Computed values

formula; space group; system; functional; remark; result
lone tungsten atom on rhodium (111) carrying 25% of a monolayer of nitrogen; -; -; PBEsol; "the same calculation in r2SCAN+rVV10 missed its lab check on metal adatoms; the added element's arrangement is assumed"; E_b of the adatom relative to the free atom (negative = bound) -8.627 eV
GaSb (F-43m) with Si on 6.25% of the Ga sites (1.1×10²¹ cm⁻³); -; periodic array of neutral dopants, at the undoped r2SCAN+rVV10 lattice, no spin-orbit coupling; r²SCAN; not checked against measurements; "folding-corrected band slope dE/dk at the Fermi surface relative to the undoped band's 0.99; spectral weight of the band crossing E_F after unfolding 89 %; contribution of silicon orbitals to the band on the Fermi surface (FS) 6.1 %; projection of the pristine host band onto the atom the dopant replaces, at the Fermi surface 2.9 %"
amorphous In-Ga-O with In:Ga = 1:2; -; "Ga atom (bonded to 5 O; 2.48 Å from the defect) at interstitial H (charge +1; as a hydroxyl; nearest metals Ga at 2.5 Å, In at 2.9 Å, In at 2.9 Å, Ga at 3.0 Å and Ga at 3.2 Å)"; HSE06 on r2SCAN geometries; "such values missed their lab check; a learned potential made the glass; the structure isn't a minimum in HSE06"; ⁷¹Ga NMR quadrupolar coupling parameter C_Q -17.8 MHz
single-layer SnS-type PbSnTe₂ with upper Sn/Te and lower Pb/Te atoms; -; structural relaxation initialized in a polar state; r²SCAN; not checked against measurements; "valence-band maximum (VBM) vs. vacuum above the slab -4.563 eV; conduction band minimum relative to the top vacuum level -3.363 eV"
amorphous InGaZnO_x (In/Ga/Zn molar ratio 3/2/1); -; In atom (bonded to 6 O at 2.13 to 2.29 Å), quenched, defect-free, sample ID 5; r²SCAN; "such values missed their lab check, which had only other elements; a learned potential made the glass"; "¹¹⁵In C_Q -173 MHz; asymmetry parameter η of the electric field gradient tensor 0.48"
substitutional Se replacing the dangling-bond N of the Ga3 back-bonded site near a Si₃N₄–polar GaN interface; -; d = 1.1 Å into GaN, interface 2: N-polar GaN(0001̄)/Si₃N₄; TASK; "one site in one model; the defect moves or rebonds away from this site; its depth differs with its charge; the same calculation in HSE06 missed its lab check"; E(+2/0) − E_V, with E_V of GaN 0.86 eV
β-ZrF₄ (100) facet; -; ligand transfer F* + Ga(NMe2)3 → NMe2* + GaF(NMe2)2, which hands NMe2 to a top Zr atom (originally bonded to 6 F), periodic surface cell, 1.54 nm² in area; transition-state theory on HSE06-D3(BJ)//r2SCAN+rVV10; "r2SCAN+rVV10 missed its lab check on barriers; a lower path may exist; the products lie above the transition state"; "log10 of the rate constant (s⁻¹) from the adsorbed state at 150 °C 4.9; log10 of the rate constant (s⁻¹) from the adsorbed state at 250 °C 6.4; log10 of the rate constant (s⁻¹) from the adsorbed state at 350 °C 7.4"
Pd at the coincidence interface of Ru(0001) with bcc Ta(110); -; Γ = 1/0.76 atoms/nm², 6:5 interface supercell, twisted by 19.5°, Ta lattice strained 0.2% and -1.8%; r²SCAN; "not checked against measurements; an idealized interface, with no sites tried inside the Ta"; solute segregation energy to the lowest-energy site from a substitutional site in bulk Ru (negative if bound) -0.50 eV
H-covered diamond(001)-2×1; -; reaction NH2(g) + H* → NH3(g) (abstraction by a radical) at a surface C atom, 1.01 nm² cell; RPBE//r2SCAN+rVV10; r2SCAN+rVV10 missed its lab check on barriers; "activation energy from the adsorbed state 0.20 eV; apparent activation energy (TS relative to the separated reactants) 0.23 eV; energy barrier of the reverse surface reaction, from adsorbed products 0.55 eV; effective energy barrier including the desorption step (largest climb from any state to any later state) 0.23 eV"
polar Pca2_1 HfO₂(111) slab between the (0001) faces of two ruthenium electrodes shorted together; -; 6 cation planes thick, hcp Ru strained to fit the film, abrupt single-domain model, polarization counted from cubic fluorite, polarized from bottom to top, with one O vacancy just above cation plane 5 from the bottom (by its place in the cubic fluorite), on a site that is fourfold in the bulk, one per 45 Å², neutral cell; PBEsol on r2SCAN+rVV10 geometries; "not checked against measurements; includes a slide or shear of the stack"; formation energy of a vacancy with respect to O₂ at 0 K, without correction 5.81 eV
the reaction AlH(CH3)2* → Al(CH3)2* + H* on Al-terminated γ-TiAl(110) precovered with 4.4 N(CH3)2 per nm²; -; 1.37 nm² cell; r2SCAN+rVV10//rev-vdW-DF2; "the same calculation in rev-vdW-DF2 missed its lab check on clean surfaces' barriers; the layer rearranges into a higher form than its reference, and a lower one may exist; the slab's lower magnetic state isn't used"; "transition-state energy relative to the separately adsorbed products 1.08 eV; TS energy vs. gas-phase reactant -1.03 eV; transition-state destabilisation relative to the clean surface, both energies referenced to the gas (positive = less stable) 0.76 eV"
initially clean asymmetric-dimer Si(100)-p(2×2) with HBr added to a coverage of 6.8 × 10¹⁴ cm⁻²; -; recoil ejection of SiHBr2 from the surface, recoil: 3.642 eV to whole SiHBr₂, direction: outward normal, surface attachment: 1 Si-Si bond, depth of group's Si below highest atom: 1.29 Å, cell: 1.18 nm², temperature: 0 K, one trajectory; r2SCAN molecular dynamics; -; "restoring force on the SiHBr₂ group at t = 27.19 fs 1.59 eV/Å; restoring force on the SiHBr₂ group at t = 57.99 fs 1.74 eV/Å; restoring force on the SiHBr₂ group at t = 95.39 fs 1.96 eV/Å; restoring force on the SiHBr₂ group at t = 148.19 fs 1.72 eV/Å; restoring force on the SiHBr₂ group at t = 297.79 fs 0.04 eV/Å"
InP(001)-2×2:H; -; neutral Se atom on P's site, each dimer carrying one hydrogen atom, supercell area 1.39 nm²; HSE06-D3(BJ)//r2SCAN+rVV10; "r2SCAN+rVV10 missed its lab check; the dopant has lost some of that site's bonds"; segregation energy from the ninth atomic layer to the top atomic layer (a threefold site next to one anion) (negative if favourable) -0.70 eV
Si2 Ti1; Cmcm; Ga_Ti; optB86b-vdW on r2SCAN geometries; not checked against measurements; solution energy of Ga relative to bulk Ga and bulk Ti 4.51 eV
gaseous GeI2; -; name: diiodogermylene; binary-encounter-Bethe (BEB) theory on G0W0 levels//ωB97X-D3(BJ); not checked against measurements; "10 eV total electron ionisation (EI) cross-section 0.369 Å²; 12 eV total electron ionisation (EI) cross-section 2.26 Å²; 15 eV total electron ionisation (EI) cross-section 5.47 Å²; 20 eV total electron ionisation (EI) cross-section 9.39 Å²; 30 eV total electron ionisation (EI) cross-section 13.6 Å²; 50 eV total electron ionisation (EI) cross-section 15.5 Å²"
hydroxylated α-cristobalite SiO₂(101) (single silanols, 4.9 OH/nm²); -; band of the torsion of OH bonded to Si (one mode per cell) at the reacting site before the step O-HfCl3* + HCOOH → O-HfCl2(O2CH)* + HCl (earlier: HfCl4 binds at O-H and loses Cl as HCl), computational cell 1.6 nm² in area; rev-vdW-DF2; such values missed their lab check in r2SCAN+rVV10; harmonic vibrational frequency 501 1/cm